We ran GGA-PBE on InAl3O6 in R32 and found that its net spin moment is 0.00 μ_B/atom.
When Pb3Bi2Te6 in R-3m is calculated with r²SCAN, the net spin moment is 0.00 μ_B/atom.
We ran r2SCAN+rVV10 on lead(II) oxalate in P-1 and found that its net spin moment is 0.00 μ_B/atom.
We ran r2SCAN+rVV10 on molybdenum dioxydibromide in Fmm2 and found that its net spin moment is 0.00 μ_B/atom.
When GaCs2H3 in P63mc is calculated with HSEsol, the net spin moment is 0.00 μ_B/atom.
When NpUO2F4 in Pmc21 is calculated with r2SCAN+rVV10, the net spin moment is 0.62 μ_B/atom.
We ran r²SCAN on Cr2YO6 in P-31m and found that its net spin moment is 0.33 μ_B/atom.
We ran r²SCAN on Cu4LaF12 in Immm and found that its net spin moment is 0.00 μ_B/atom.
We ran r2SCAN+rVV10 on PbNaKCl6 in P21 and found that its net spin moment is 0.00 μ_B/atom.
We ran r²SCAN on Fe8Mn3SiS16 in P-4m2 and found that its net spin moment is 0.82 μ_B/atom.
We ran r2SCAN+rVV10 on ScHBr in R-3m and found that its net spin moment is 0.00 μ_B/atom.
We ran r²SCAN on ZnBeSe2 in P63mc and found that its net spin moment is 0.00 μ_B/atom.
We ran r²SCAN on ReAlMn2O6 in P21/c and found that its net spin moment is 0.00 μ_B/atom.
When Pd2CoSe4 in C2/m is calculated with r²SCAN (remark: the magnetic order is undecided), the net spin moment is 0.12 μ_B/atom.
We ran r²SCAN on Mg2Co3O6 in C2/m and found that its net spin moment is 0.00 μ_B/atom.
When LuO2H in P63/mmc is calculated with GGA-PBE, the net spin moment is 0.00 μ_B/atom.